First-principles data

## (100) SrZn₂AlSi surface in I4mm, No. 107, slab thickness = 6.4 Å
r²SCAN+D3(BJ) results
work function: 3.68 eV

## (110) La₃Ag₂Zn surface in P4/mmm, No. 123, slab thickness = 7.9 Å
r²SCAN+SOC results
work function: 3.01 eV